Calculations on the ordered Ge0.5Si0.5O2 (010) surface (#14) (6.6 Å slab) with HSE06@PBE yield a theoretical smallest direct gap of 4.633 eV.
With r2SCAN meta-GGA, we obtain for the Hf1 O4 Sn1 (010) surface (#11) (7.0 Å slab) an ionization energy of 7.52 eV.
With DFT (PBEsol), we obtain for Nb1 Si4 Ti1 (#38) an average volume per atom of 14.3 A^3/atom.
Calculations on substitutional Pt on the Co site (Pt_Co) in CsCl-type SiCo (substituted fraction x = 1/16) with DFT (PBE) yield a unit-cell edge length a of 2.809 Å, an average of the 8 shortest interatomic distances from the doping site of 2.532 Å and a per-atom volume change ΔV/V_0 of 2.616 %.
Calculations on GaAlNP (Pmn21) with DFT (PBEsol) yield a B_0 of 114 GPa.
With DFT (PBE), we obtain for Pb1 S1 Se1 Sn1 (#160) a unit-cell edge length a of 4.258 Å, a c lattice constant of 20.99 Å, a crystallographic density D_x of 6.606 g/cm^3, an average nearest-neighbour interatomic distance of 2.948 Å and a shortest nearest-neighbor distance of 2.935 Å.
With AM05, we obtain for a neutral Pt vacancy in PtNiCuAl2 (P3m1) (30-atom cell) a DOS within ~0.4 eV of E_F of 0.451 states/eV per atom.
Calculations on a sheet of GeAs with DFT (PBEsol) yield an electron affinity (EA) of 3.91 eV.
Calculations on a film with its surfaces parallel to the (10-10) planes of Au1 Pd1 Sn2 (approximately 15 Å thick, with In on the outermost Sn sites) with r2SCAN meta-GGA (remark: doubtful) yield a DOS within ~0.2 eV of E_F of 0.356 states/eV per atom.
With DFT (PBEsol), we obtain for substitutional In on the Zr site (In_Zr) in ordered Hf0.75Zr0.25O2 (#111) (substituted fraction x = 1/4) (remark: doubtful: the moment doesn't fit the electron count, so bands are partly filled on this k-mesh) a total magnetization of the cell of 0.866 Bohr magnetons and a largest local magnetic moment (spin contribution) of 0.032 Bohr magnetons.
Calculations on a neutral O interstitial in zinc-blende InP (F-43m) (32-atom cell, In-rich) with RPBE+D3 (remark: doubtful: it includes the strain energy of another functional's geometry) yield an energy of formation of -0.96 eV.
With DFT (PBE), we obtain for a film with its surfaces parallel to the (001) planes of germanium(IV) oxide (approximately 9 Å thick, with S on the outermost O sites) an electron work function of 4.64 eV.
With DFT (PBE), we obtain for ordered Mg0.5Cd0.5SnO3 (#26) (remark: doubtful) a hole eff. mass (directional harmonic avg.) of 2.071 m₀.
Calculations on substitutional Bi on the Se site (Bi_Se) in tantalum(IV) selenide (#194) (substituted fraction x = 1/16) with PBE+D3(BJ) yield a ΔE_sub of 1.84 eV.
With r2SCAN+D3(BJ), we obtain for a sheet of WSeTe (P63mc) (2 layers) a theoretical band gap of 0.83 eV.
With RPBE, we obtain for the (11-20) surface of ScInGaN3 (P3m1) (7.9 Å film) (remark: doubtful) an electron work function of 3.92 eV.
With DFT (PBE), we obtain for the orthorhombic zinc germanium dinitride (100) surface (#33) (8.3 Å slab) a surface formation energy of 1.50 J/m².
Calculations on the (100) surface of CaGa (Cmcm) (7.9 Å film) with DFT (PBEsol) yield a DOS within ~0.2 eV of E_F of 0.587 states/eV per atom.
With DFT (PBEsol), we obtain for a film with its surfaces parallel to the (11-20) planes of ordered Cd0.5Hg0.5Te (roughly 7 Å in thickness, corresponding to a {110} face of the cubic parent) an ionization energy of 5.15 eV.
With DFT (PBE), we obtain for the (010) surface of Pt2S2SeTe (Cm) (3.8 Å film) a theoretical band gap of 0.47 eV.
Calculations on the (010) surface of ZrTiSi4 (P21/m) (5.4 Å film) with optB88-vdW (remark: doubtful: it includes the strain energy of another functional's geometry) yield a surface formation energy of 1.76 J/m².
Calculations on I substituting for S in Cd2SSe (P4/mmm) (1 in 8) with DFT-LDA yield a theoretical ε(lowest unoccupied) − ε(highest occupied) of 0.000 eV.
With PBEsol+D3, we obtain for ordered BaSe0.25S0.75 (#221) a B_0 of 46 GPa.
With PBE+D3, we obtain for a 2D sheet of hexagonal gallium monotelluride (#194) (1L nanosheet) an electron affinity (EA) of 3.80 eV.